Simulation summary

Crystal & Space group & System & Method & Density of states within about 0.4 eV of the Fermi level [states/eV per atom] \\
\hline
Hf$_2$ZrCN$_2$ & P$\bar{3}$m1 & neutral Zr vacancy (VZr), 24-atom cell & revPBE & 0.175 \\